Within r2SCAN, an O atom (bonded to 3 In and 1 Ga at 1.93 to 2.32 Å) in amorphous indium gallium oxide with an atomic In:Ga ratio of 3:1 (defect-free, melt-quenched sample 5) (remark: such values missed their lab check; a learned potential made the glass) is found to have a quadrupole coupling C_Q of ¹⁷O of 2.72 MHz and a field-gradient asymmetry η of 0.62.
The reaction Ge-O + NH3 → Ge-NH2 + H-O of one molecule with one Ge-O bond in glassy GeO$_{2}$ (a single typical 1.77 Å bond between the attacked Ge (bound to 4 O) and the leaving O (bound to 2 Ge, bond angle 113°)) was studied in r²SCAN+rVV10 (remark: this method missed its lab check on reaction energies; a learned potential made the glass; other bonds change too; the attacked bond doesn't fully break), where its reaction energy (from the free gas and the empty glass, negative if favourable) equals 0.25 eV.
Within rev-vdW-DF2, the reaction Mo((CH3)3CN)2Cl2* → Mo(CH3C(CH2)(CH3)N)((CH3)3CN)Cl2* + H* on Mo(110) precovered with 6.8 Cl per nm² (1.75 nm² cell) (remark: this method missed its lab check on clean surfaces' barriers; a ligand has nearly left the adsorbed molecule) is found to have an activation barrier from the adsorbed reactant of 0.92 eV.
Re$_\text{Si}$ in Si$_{2}$CN$_{4}$ (space group Aea2, No. 41) (growth conditions Δμ_Re = -0.14 eV and Δμ_Si = -2.98 eV, measured from the elemental solids or gases) was studied in r²SCAN with HSE06 band edges (remark: the host itself is unstable; the chemical potentials are unsure; not checked against measurements), where its formation energy with Fermi level at valence band top (charge +2) equals -0.25 eV, its formation energy with Fermi level at valence band top (charge +1) equals 0.70 eV, its formation energy with Fermi level at valence band top (charge 0) equals 3.14 eV, its formation energy with Fermi level at valence band top (charge -1) equals 7.10 eV, its formation energy with Fermi level at valence band top (charge -2) equals 11.49 eV and its formation energy with Fermi level in mid gap equals 3.14 eV.
an intermediate local minimum on the potential energy surface of the gas-phase protolysis Ta(OH)$_{3}$Br$_{2}$ + H$_{2}$O → Ta(OH)$_{4}$Br + HBr (singlet PES, new Ta–O bond alongside the initial H–O bond, without any other reacting bonds) was studied in PBE0-D3(BJ)//ωB97X-D3(BJ) (remark: not checked against measurements), where its enthalpy at 298 K relative to the separated reactants equals -18.3 kJ/mol.
An O atom (neighbours Ga at 1.93 Å (which has 4 O), Ga at 1.95 Å (3 O), Zn at 2.01 Å (4 O), In at 2.55 Å (6 O); 3.16 Å from the defect) at interstitial H (charge -1; as H on metal; nearest metals Ga at 1.6 Å, Ga at 1.9 Å, Zn at 3.1 Å, In at 3.1 Å and Ga at 3.4 Å) in amorphous In-Ga-Zn oxide (In:Ga:Zn = 2:1:2) was studied in HSE06 on r²SCAN geometries (remark: such values missed their lab check; a learned potential made the glass; usually not the lowest form at this charge; includes a lasting rearrangement of the glass), where its quadrupole coupling C_Q of ¹⁷O equals 4.70 MHz and its field-gradient asymmetry η equals 0.18.
gaseous Y(OAc)3⁺ (doublet, cation of: tris(acetato)yttrium) was studied in ωB97X-D3(BJ), where its zero-point energy equals 4.141 eV.
Within r2SCAN, a Ga atom (neighbours O at 1.82, 1.84, 1.87 and 1.89 Å; nearest metal Zn at 2.81 Å; 2.32 Å from the defect) at interstitial H (charge +1; as a hydroxyl; nearest metals Ga at 2.3 Å, Zn at 2.4 Å, Zn at 2.4 Å, Ga at 2.7 Å and Zn at 2.7 Å) in a-In–Ga–Zn–O with cation ratio In:Ga:Zn = 1:3:2 (remark: not checked against measurements; a learned potential made the glass; without the cell's charged background, about 0.2 eV higher per unit of positive charge; with the core hole its sign may differ) is found to have an initial-state Ga 1s binding-energy shift (relative to its element's mean in the defect-free film) of -0.01 eV and an initial-state Ga 1s binding-energy shift (relative to the same atom without the defect) of 0.42 eV.
Within r²SCAN ΔSCF, Ag on Zn's site in zinc-blende ZnS (space group F-43m) (charge -1, atom: S with 3 Zn at 2.28 Å and 1 Ag at 2.49 Å, 2.5 Å from the defect) (remark: such values missed their lab check, which had only other elements) is found to have a core-level S 2p binding-energy shift (relative to the perfect crystal) of -0.83 eV, an initial-state part of the S 2p shift (relative to the perfect crystal) of -0.83 eV and a final-state (screening) part of the S 2p shift (relative to the perfect crystal) of 0.00 eV.
A Zn atom (bonded to 4 O at 1.90 to 2.01 Å) in amorphous gallium zinc oxide with an atomic Ga:Zn ratio of 1:1 (defect-free, melt-quenched sample 3) was studied in r2SCAN (remark: such values missed their lab check; a learned potential made the glass), where its quadrupole coupling C_Q of ⁶⁷Zn equals 18.3 MHz and its field-gradient asymmetry η equals 0.28.
The ligand transfer F* + TiCl4 → Cl* + TiFCl3, which hands Cl to a top Hf atom (originally bonded to 6 F) on HfF$_{4}$ in the amorphous phase (surface unit cell of 1.39 nm²) was studied in rev-vdW-DF2//r²SCAN+rVV10 (remark: not checked against measurements; one site of one small amorphous model), where its adsorption energy before reaction (negative if bound) equals -0.58 eV, its reaction energy (from the separated reactants to the separated products) equals 0.01 eV, its reaction energy (from the separated reactants to the adsorbed products, before desorption) equals -0.51 eV and its desorption energy of the gaseous product equals 0.52 eV.
Within r²SCAN+rVV10//rev-vdW-DF2, SiH$_{3}$CH$_{3}$* → SiH$_{2}$CH$_{3}$* + H* on Cl-precovered, Si-terminated tetragonal WSi$_{2}$(112) (8.0 Cl/nm²) (1.24 nm² surface supercell) (remark: the same calculation in rev-vdW-DF2 missed its lab check on clean surfaces' barriers; the surface itself rearranges; the layer rearranges into a higher form than its reference, and a lower one may exist; the layer rearranges into a lower form than its reference; the layer has a lower arrangement that the search missed; counts from the reactant's rearranged layer; the top may be too high, as its layer is in a higher form than the reactant's; may include a further rebuilding of the surface) is found to have a reverse activation barrier from the separately adsorbed products of 1.77 eV.
Within r²SCAN+rVV10, the band of the torsion of CH3 bonded to N (mixed with the skeletal bend at Hf bonded to three N and O; 3 modes per cell) at the reacting site after the step O-H* + Hf(NMe2)4 → O-Hf(NMe2)3* + HNMe2 on β-Si3N4(0001) with 6.0 OH and 6.0 NH per nm² (1.5 nm² cell) (remark: such values missed their lab check in r2SCAN+rVV10; the product may have lower forms; less sure, as it couples to atoms that were held) is found to have a harmonic wavenumber of the band's lowest mode of 315 cm-1 and a harmonic wavenumber of the band's highest mode of 325 cm-1.
out-diffusion of oxygen at the (10$\bar{1}$1) face of ruthenium (1.5 oxygen atoms per square nanometer, reaching the best surface site from the best buried site no deeper than 2.15 Å) was studied in r²SCAN+rVV10 + harmonic transition-state theory on rescaled rev-vdW-DF2 geometries and vibrations (remark: the same calculation in rev-vdW-DF2 missed its lab check), where its log10 of the rate constant in s⁻¹ (200 °C) equals 12.8, its log10 of the rate constant in s⁻¹ (300 °C) equals 12.9 and its log10 of the rate constant in s⁻¹ (400 °C) equals 13.0.
Within B3LYP-D4/C-PCM, the second transition state in the aqueous cleavage of the Si-Ge bond of Si(OH)-Ge at a corner of a ten-atom cage cut from silicon and capped with H, as on a (111) face, with Si elsewhere (a cluster model of SiGe) by OH⁻ (3 further explicit waters, etchant at 1 mol/L, direct path with no adduct; at this point: H transfer) is found to have a Si-Ge distance (bond to the leaving group) of 4.143 Å and a magnitude of the imaginary frequency of 1465 cm-1.
An ordered monolayer of the carboxylic acid C12H24O2 (R-COOH → RCOO* + H*, R = undecyl, H* on a surface anion) on uncovered (10$\bar{1}$0) surface of hexagonal wurtzite-type ZnO (areal density 4.47 nm⁻², 3-molecule supercell) was studied in rev-vdW-DF2 (remark: this kind of calculation missed its lab check; such changes were mostly too negative), where its change in work function on coating (the step in the vacuum level, with no band bending) equals -0.60 eV.
Within r2SCAN, Zr on Al's site next to interstitial N in wurtzite AlN (space group P63mc) (in its lowest form at each charge) (remark: not checked against measurements) is found to have a lowest principal value of the elastic dipole (positive if it expands the crystal) (charge 0) of 12.2 eV, a middle principal value of the elastic dipole (positive if it expands the crystal) (charge 0) of 29.4 eV and a highest principal value of the elastic dipole (positive if it expands the crystal) (charge 0) of 30.5 eV.
Within ωB97M-V//r²SCAN+rVV10, the etch step CH3F(g) → CH3 (on 1 O) + F (on 1 Ti), with the surface's Ti-O parted (CH3F breaking its C-F bond) on adsorbate-free anatase TiO$_{2}$(001) (surface unit cell of 1.28 nm²) (remark: not checked against measurements; a higher saddle may lie on the way; the saddle covers only a later part of the step; the surface is metastable, as it has a lower form) is found to have an activation barrier (from the adsorbed state) of 1.43 eV and a transition-state energy (relative to the separated reactants) of 0.67 eV.
Within dielectric-dependent r²SCAN hybrid on r²SCAN geometries, Cu on In's site at the P core of the Lomer edge dislocation in InP (space group F-43m) (Burgers vector 1/2⟨110⟩, line along ⟨110⟩, glide plane (001), core structure: 5/7 ring, one defect per 16.7 Å of line) (remark: the same calculation in r2SCAN missed its lab check in Si; includes the potential of a charged line, which depends on the cell; the crystal between the cell's cores is strongly sheared) is found to have a binding energy to the dislocation (positive if they attract, Fermi level at mid-gap, charge -1 at the core and -2 in the bulk) of 1.07 eV.
Within HSE06 on r²SCAN geometries, interstitial Ti in amorphous HfAl$_{2}$O$_{5}$ (energetically preferred site of each cell, arithmetic mean over cells) (remark: not checked against measurements; a learned potential made the glass; an electronic state is unsure) is found to have a transition level above valence band (+3/0) of 4.59 eV.
the transition state of the gas-phase protolysis MoCp2Cl2 + HCl → MoCpCl3 + CpH (on the triplet surface) was studied in ωB97X-D3(BJ), where its magnitude of the imaginary frequency equals 170 cm-1, its total Hirshfeld charge on the first reactant's atoms equals -0.06 e and its net spin population on the first reactant's atoms equals 1.95.
An ordered monolayer of the alkene C10H20 (Ge-H* + R-CH=CH2 → Ge-CH2CH2R*, R = octyl) on H-capped Ge(111) (every first-layer Ge bearing a single H) (areal density 4.81 nm⁻², 2-molecule supercell) was studied in rev-vdW-DF2 (remark: this kind of calculation missed its lab check; such tilts were far too large), where its mean tilt of the tails from the surface normal equals 35 degrees.
The F$_\text{C}$-Ti$_\text{Si}$ complex in 4H-SiC (4H polytype, charge 0, spin 1/2, on the hexagonal site of Si and the quasi-cubic site of C, about Cs symmetry, nucleus: Si with 4 C at 1.88 to 1.90 Å, 5.21 Å from the atom with the most spin, mean of 2 alike) was studied in HSE06 (remark: the isotropic part lacks core polarization), where its isotropic ²⁹Si hyperfine coupling a equals -17.4 MHz and its axial ²⁹Si hyperfine coupling b (A∥ = a + 2b) equals -1.38 MHz.
Within RPBE on rescaled r²SCAN geometries, S bound to the Al vacancy in RhAl (space group Pm$\bar{3}$m, No. 221) (remark: not checked against measurements; the small cell strains the interstitial, raising its energy) is found to have a log10 of the vacancies per host atom needed to trap half of the S (100 °C) of -43.2, a log10 of the vacancies per host atom needed to trap half of the S (400 °C) of -24.3 and a log10 of the vacancies per host atom needed to trap half of the S (800 °C) of -15.6.
Within rev-vdW-DF2, the reaction Al(N(CH3)2)(MeCp)* → Al(N(CH3)2)* + (MeCp)* on Al-terminated D023-ZrAl3(110) is found to have a Al-C distance in the transition state (breaking bond) of 2.77 Å, a magnitude of the transition state's imaginary frequency (rigid slab) of 58 cm-1, a net Bader charge on the adsorbate in the transition state of -1.13 e and a zero-point correction to the forward barrier of -0.04 eV.
m-Hf$_{0.5}$Zr$_{0.5}$O$_{2}$ (space group P21/c) with substitutional Gd at 12.5% of cation sites and F at 6.25% of anion sites (relaxed lattice parameters and positions (zero stress), one Hf$_{14}$Zr$_{14}$Gd$_{4}$O$_{60}$F$_{4}$ SQS, no configurational averaging) was studied in HSE06 (remark: not checked against measurements), where its mean optical permittivity equals 4.21.
Within HSE06-D3(BJ)//r²SCAN+rVV10, the reaction Sn* + 4 F* + 2 CO(g) → Sn vacancy + SnF4(CO)2(g) at a top Sn atom (originally bonded to 6 F) on SnF4(001) (1.65 nm² cell) (remark: not checked against measurements) is found to have an overall reaction energy per atom removed of 3.56 eV.
Na diffusion by exchange with a vacancy in Ru$_{2}$Al$_{3}$ (space group I4/mmm, No. 139) (substitutional on the Al site, paired with V_Al) was studied in r2SCAN, where its Bader charge of Na (at the transition state) equals 0.72 e, its magnetic moment of Na (at the transition state) equals 0 μB, its relaxation volume (at the transition state) equals -1.3 Å³, its shortest Na-Ru distance (at the transition state) equals 2.60 Å and its shortest Na-Al distance (at the transition state) equals 2.61 Å.
Within HSE06, C on O's site next to interstitial Cu in α-Al2O3 (space group R-3c) (charge +1, spin 1, about C1 symmetry, nucleus: Al with 5 O at 1.84 to 2.04 Å and 1 C at 2.02 Å, 2.02 Å from the atom with the most spin) is found to have a quadrupole coupling eQVzz/h of ²⁷Al of -9.36 MHz, a field-gradient asymmetry η of 0.49, a net spin on the atom (in its Voronoi cell) of 0.024 electrons, a net s spin on the atom (in its PAW sphere) of 0.004 electrons, a net p spin on the atom (in its PAW sphere) of 0.007 electrons and a net d spin on the atom (in its PAW sphere) of 0.006 electrons.
An O atom (neighbours Zn at 1.85 Å (which has 3 O), Zn at 1.93 Å (4 O), In at 2.07 Å (5 O); 3.37 Å from the defect) at an O vacancy (charge +2; the missing O was bonded to 1 Ga and 3 Zn; nearest metals Zn at 2.3 Å, Zn at 2.4 Å, Zn at 2.6 Å, Ga at 3.0 Å and Zn at 3.4 Å) in amorphous In-Ga-Zn oxide (In:Ga:Zn = 2:1:3) was studied in HSE06 ΔSCF on r²SCAN geometries (remark: not checked against measurements; a learned potential made the glass; without the cell's charged background, about 0.2 eV higher per unit of positive charge), where its core-level O 1s binding-energy shift (relative to its element's mean in the defect-free film) equals 0.37 eV.
AlH(CH$_{3}$)$_{2}$ on Al/Ni-terminated NiAl(110) with preadsorbed Cp (2.4 nm⁻²) (1.64 nm² surface supercell) was studied in r²SCAN+rVV10//rev-vdW-DF2 (remark: the same calculation in rev-vdW-DF2 missed its lab check on clean surfaces; the layer rearranges into a higher form than its reference, and a lower one may exist; the search may have missed a lower arrangement of the layer), where its adsorption energy (negative if bound) equals -2.05 eV.
the reaction Ni(CH2CHCH2)Cp(g) + 77/10 O2(g) → Ni(s) + 37/5 CO2(g) + 3/5 CO(g) + 5 H2(g) was studied in optB88-vdW//rev-vdW-DF2 (remark: this method missed its lab check, putting depositions too far uphill), where its electronic reaction energy equals -31.10 eV, its reaction free energy with each gas at 1 bar (200 °C) equals -33.94 eV, its reaction free energy with each gas at 1 bar (300 °C) equals -34.40 eV and its reaction free energy with each gas at 1 bar (400 °C) equals -34.88 eV.